CsAlTe₂ (Ama2, #40) | EV93 | CBM effective mass: 0.75 m_e
Pb₄S₂SeTe (Cm, #8) | HSE06 hybrid DFT (remark: doubtful) | CBM effective mass: 0.16 m_e
Ag₂CdGeS₃Se (Cm, #8) | r2SCAN meta-GGA | CBM effective mass: 0.14 m_e
LiAlSe₂ (lithium aluminum diselenide) (P4̄m2, #115) | vdW-DF-C09 | CBM effective mass: 0.21 m_e
Ba₂RuH₆ (Fm3̄m, #225) | DFT (PBEsol) | CBM effective mass: 1.14 m_e
K2Li2HfSe4 (C2/m) | HSE12 (remark: doubtful) | CBM effective mass: 0.47 m_e
RbCdInBr₆ (P312, #149) | r2SCAN+D3(BJ)-ATM | CBM effective mass: 0.58 m_e
HfSe₂I₂ (C2/m, #12) | r2SCAN+D3(BJ) | CBM effective mass: 0.75 m_e
GaAl₂N₂Sb (P2₁, #4) | DFT-LDA | CBM effective mass: 0.27 m_e
ScBr₂I (C2/m, #12) | TASK | CBM effective mass: 1.00 m_e
RbKZn₂As₂ (P3̄m1, #164) | WC | CBM effective mass: 0.04 m_e
GaAlP₂ (R3m, #160) | DFT (PBEsol) | CBM effective mass: 0.25 m_e
MgLa₂HfO₆ (R3, #146) | HSE06 hybrid DFT (remark: doubtful) | CBM effective mass: 1.55 m_e
BeCd₂Zn₂Se₅ (Imm2, #44) | SCAN+rVV10 | CBM effective mass: 0.13 m_e
CaICl (calcium chloride iodide) (C2/m, #12) | r2SCAN+D3(BJ) (remark: doubtful) | CBM effective mass: 1.09 m_e
LaGaSeS (Pm) | TM | CBM effective mass: 0.45 m_e
K₄CdAs₂ (R3̄m, #166), at 4 GPa | DFT (PBEsol) | CBM effective mass: 0.25 m_e
Rb₂LaYO₄ (P2/m, #10) | r2SCAN meta-GGA | CBM effective mass: 0.64 m_e
Sr₄SSe₃ (P4/mmm, #123) | MS-PBEl (remark: doubtful) | CBM effective mass: 0.41 m_e
MgCd2S2Te (P3m1) | DFT (PBEsol) (remark: doubtful: the gap is so narrow that the bands may be inverted) | CBM effective mass: 0.10 m_e
BaMgAg2V2O8 (P-3) | AM05 | CBM effective mass: 0.77 m_e
La₂TeSeO₆F₂ (P1, #1) | DFT (PBEsol) (remark: doubtful) | CBM effective mass: 1.89 m_e
Na6Al2As3P (Cm) | r2SCAN meta-GGA | CBM effective mass: 0.19 m_e
FrSr2F5 (I4/mmm) | DFT (PBEsol) | CBM effective mass: 0.46 m_e
Mg₂SiGeO₆ (R3, #146) | DFT-LDA | CBM effective mass: 0.42 m_e
CaSnSe₂ (P4/mmm, #123) | HLE16 | CBM effective mass: 0.14 m_e
Lu₂OSeF₂ (R3̄m, #166) | DFT (PBEsol) | CBM effective mass: 1.14 m_e
RbGaPH (P3m1) | PBEsol+D3(BJ)+SOC | CBM effective mass: 0.14 m_e
Li₂AgBiF₆ (R3, #146) | DFT (PBEsol) | CBM effective mass: 0.86 m_e
Li₄CuAsBrCl (Imm2, #44) | DFT-LDA | CBM effective mass: 0.56 m_e
MgLaNO (P4/mmm, #123) | r2SCAN meta-GGA | CBM effective mass: 0.26 m_e
Pb₂ZnS₃ (Immm, #71) | mBEEF | CBM effective mass: 0.26 m_e